Computed values

Formula  Case  Functional  Remark  Result
Si3N4 on the polar faces of Al0.25Ga0.75N  N dangling bond (backed by two Al and one Ga) (charge -1; 0.9 Å into the Al0.25Ga0.75N from the interface at the N face (000-1) of Al0.25Ga0.75N; nearest its centre are N at 0.0 Å, Al at 1.8 Å and Al at 1.8 Å) in a stack  PBEsol on HSE06 geometries  atoms' shifts narrowly missed their lab check; one small model of the interface  defect-induced initial-state ΔEB(N 1s) for one atom at a distance of 0.0 Å from the defect center -2.24 eV; average initial-state Al 2p BE shift due to the defect for 2 atoms 1.8 Å from its center -0.95 eV; defect-induced initial-state ΔEB(Ga 2p) for one atom at a distance of 1.8 Å from the defect center -0.93 eV; defect-induced initial-state ΔEB(Ga 2p) for one atom at a distance of 2.9 Å from the defect center -0.52 eV; mean defect-induced chemical shift of the nitrogen 1s binding energy (initial state, 2 atoms, lower-valued of 2 environments at 3.0 Å from the defect centre) -0.56 eV; defect-induced initial-state N 1s binding-energy shift for one atom 3.0 Å from the defect center (higher-valued of 2 site types at that distance) -0.48 eV
SiO2-on-Si3N4 structure  interstitial Si (charge -2; 5.8 Å into the amorphous Si3N4 from the interface; nearest its centre are Si at 0.0 Å, H at 1.4 Å and N at 1.7 Å) in a stack  PBEsol on HSE06 geometries  atoms' shifts narrowly missed their lab check; one small model of the interface; includes a wider rearrangement of the stack; a bond of the stack has broken  defect-induced N 1s core-level binding energy shift (initial-state approximation, single atom at 1.7 Å from the defect centre, lower-valued of 2 groups there) -1.35 eV; defect-induced initial-state N 1s binding-energy shift for one atom 1.7 Å from the defect center (higher-valued of 2 site types at that distance) -1.16 eV; defect-induced initial-state ΔEB(Si 2p) for one atom at a distance of 2.3 Å from the defect center -1.36 eV; defect-induced initial-state ΔEB(Si 2p) for one atom at a distance of 2.9 Å from the defect center -1.46 eV; defect-induced Si 2p core-level binding energy shift (initial-state approximation, single atom at 3.0 Å from the defect centre, lower-valued of 2 groups there) -1.53 eV; defect-induced initial-state Si 2p binding-energy shift for one atom 3.0 Å from the defect center (higher-valued of 2 site types at that distance) -1.26 eV